Within rev-vdW-DF2, the transition state for diffusion of N into the Rh(100) surface (the most weakly bound atom of an adsorbed layer of 5.2 N atoms/nm² (3 per cell), with the others left on the surface, between its most stable site on the surface and that up to 2.15 Å deep) is found to have a vibrational frequency of N in the fixed host (lower of two modes across the path) of 541 cm⁻¹ and a vibrational frequency of N in the fixed host (higher of two modes across the path) of 746 cm⁻¹.